## Ag₂F₇ScZn (Imm2)
DFT (r2SCAN) results
main component V_zz of the EFG tensor at Zn: -2.93 ×10²¹ V/m²
zinc electric field gradient (EFG) asymmetry parameter: 0.13
magnitude of e²qQ/h at the Zn site: 8.65 MHz
maximum zinc nuclear quadrupole resonance (NQR) frequency: 2.58 MHz
main component V_zz of the EFG tensor at Sc: 2.56 ×10²¹ V/m²
scandium electric field gradient (EFG) asymmetry parameter: 0.48